DFT results

When a Ga atom (bonded to 4 O; 3.74 Å from the defect) at interstitial H (charge +1; as a hydroxyl; nearest metals Ga at 2.4 Å, Ga at 2.5 Å, Ga at 2.9 Å, Ga at 3.1 Å and Zn at 3.3 Å) in amorphous Ga-Zn mixed oxide with a molar Ga-to-Zn ratio of 5:1 is calculated with HSE06 on r2SCAN geometries (remark: such values missed their lab check; a learned potential made the glass; the sign means little, as η is near 1), the ⁷¹Ga C_Q is -7.7 MHz.
We ran r2SCAN on a Ga atom (with a share of the trapped electrons; neighbours O at 1.88, 1.91 and 1.94 Å; nearest metal Ga at 2.50 Å; 1.63 Å from the defect) at an O vacancy (charge 0; the missing O was bonded to 3 Ga; nearest metals Ga at 1.5 Å, Ga at 1.6 Å, Ga at 2.1 Å, Ga at 3.2 Å and Ga at 3.4 Å) in amorphous Ga2O3 (remark: such values missed their lab check; a learned potential made the glass) and found that its ⁷¹Ga C_Q is -13.9 MHz and its electric field gradient asymmetry parameter is 0.68.
When a Ga atom (bonded to 4 O at 1.83 to 1.89 Å) (the higher in coupling of 2 such) in amorphous Ga-Zn mixed oxide with a molar Ga-to-Zn ratio of 2:1 (defect-free, melt-quenched sample 3) is calculated with r2SCAN with semicore states (remark: such values missed their lab check; a learned potential made the glass), the ⁷¹Ga C_Q is -11.4 MHz.
When a Ga atom (with a share of the trapped electrons; neighbours O at 1.86, 1.87 and 2.03 Å; nearest metal Ga at 2.60 Å; 2.44 Å from the defect) at interstitial H (charge -1; as a hydroxyl; nearest metals Ga at 2.4 Å, Ga at 2.4 Å, Ga at 2.5 Å, In at 2.6 Å and Ga at 2.8 Å) in amorphous multicomponent oxide with In, Ga and Zn cations in a mole ratio of 1:4:1 is calculated with HSE06 on r2SCAN geometries (remark: such values missed their lab check; a learned potential made the glass; metals trap two of the electrons, and in HSE06 such forms are almost never as stable as charge +1; includes a lasting rearrangement of the glass), the ⁷¹Ga C_Q is 28.4 MHz and the electric field gradient asymmetry parameter is 0.54.